Calculated properties

Within LC-ωPBE-D3(BJ)/SMD//B3LYP-D4, the aqueous cleavage of the Ge-Si bond of Ge(OSiH3)(SiH3)2-SiH3 (a cluster model of SiGe under its native oxide) by F⁻ (explicit solvation by 3 further H2O, 1 mol dm⁻³ etchant, by an associative mechanism) (remark: this method missed its lab check; in ωB97M-V/SMD it lies below a neighboring minimum, so is no barrier from that side) is found to have a Gibbs energy of the second transition state relative to the separated reactants (Ge-O forms and Ge-Si breaks, 25 °C) of 155.3 kJ/mol.

hexagonal NbRh3 [P6_3/mmc, no. 194] was studied in r2SCAN + Boltzmann transport (remark: this method missed its lab check), where its ρ_ph along the a axis at 295 K equals 11.0 μΩ-cm, its electron-phonon resistivity at 295 K along [001] equals 10.1 μΩ-cm and its direction-averaged phonon-limited resistivity at 295 K equals 10.7 μΩ-cm.